[optB88-vdW] (0001)-oriented α-quartz germanium dioxide surface (P3221), d_slab = 9.6 Å: surface energy = 1.1 J/m²
[r2SCAN] (001)-oriented tetragonal CuZr2 surface, d_slab = 11.0 Å: surface energy = 2.3 J/m²
[PET-MAD-S 1.6 (machine-learned potential)] (11-20)-oriented TaMoCN surface (P-6m2), d_slab = 4.4 Å: surface energy = 2.9 J/m²
[PBEsol] InBi (indium bismuthide) (P4/nmm), (100) face, d_slab = 14.7 Å: surface energy = 0.5 J/m²
[r2SCAN] Cs2SiF6 (cesium hexafluorosilicate) (Fm-3m), (110) face, d_slab = 6.3 Å: surface energy = 0.2 J/m²
[MACE-MPA-0 (machine-learned potential)] Ga3InN4 (Cm), (010) surface, 6.6 Å film: surface energy = 1.4 J/m²
[vdW-DF-C09] (11-20)-oriented LiCdO2 surface (R-3m), d_slab = 4.8 Å (remark: doubtful: it includes the strain energy of another functional's geometry): surface energy = 1.3 J/m²
[PBE] (11-20)-oriented BaCd2CTe surface (P3m1), d_slab = 4.4 Å: surface energy = 0.3 J/m²
[PET-OMAD-S (machine-learned potential)] (100)-oriented C54-titanium disilicide surface, d_slab = 4.8 Å: surface energy = 2.2 J/m²
[LDA] (11-20)-oriented ordered InP0.5As0.5 surface (P3m1), d_slab = 6.3 Å: surface energy = 0.7 J/m²
[PBEsol] (100)-oriented ordered Cd0.6Hg0.4Se surface (I-4m2), d_slab = 4.3 Å: surface energy = 0.2 J/m²
[PET-OMat-S (machine-learned potential)] CoTe (cobalt(II) telluride) (P63/mmc), (10-10) face, d_slab = 6.7 Å: surface energy = 0.5 J/m²
[PET-OMat-S (machine-learned potential)] TaW (Cmmm), (100) surface, 14.4 Å film: surface energy = 3.3 J/m²
[WC] (100)-oriented Fe5Ni2 surface (C2/m), d_slab = 12.2 Å (remark: doubtful: it includes the strain energy of another functional's geometry): surface energy = 2.7 J/m²
[RPBE] (11-20)-oriented In2AlP2As surface (P3m1), d_slab = 8.2 Å (remark: doubtful: it includes the strain energy of another functional's geometry): surface energy = 0.4 J/m²
[LDA] (010)-oriented MnNiP surface (Pnma), d_slab = 6.9 Å: surface energy = 2.4 J/m²